Computed values

Q: What does DFT-r2SCAN give for Np3As4 in I-43d?
A: The number of 6d electrons per neptunium atom in filled states is 2.4, the number of 5f electrons per neptunium atom in filled states is 4.0, the mean energy of the filled neptunium 5f states measured from the Fermi level is -0.86 eV, the number of 4s electrons per arsenic atom in filled states is 1.5, the mean energy of the filled arsenic 4s states measured from the Fermi level is -10.23 eV and the number of 4p electrons per arsenic atom in filled states is 3.4.

Q: What does r2SCAN+U give for Cr3MnO8 in Cmc21?
A: The number of 3d electrons per manganese atom in filled states is 4.8, the mean energy of the filled manganese 3d states measured from the valence band edge is -4.59 eV, the number of 3d electrons per chromium atom in filled states is 3.9, the mean energy of the filled chromium 3d states measured from the valence band edge is -3.25 eV, the number of 2p electrons per oxygen atom in filled states is 4.8 and the mean energy of the filled oxygen 2p states measured from the valence band edge is -3.59 eV.